Simulation summary

HfO<sub>2</sub>Sc<sub>6</sub>Zr (Cm) | HSE06 | formation energy: -1.21 eV/atom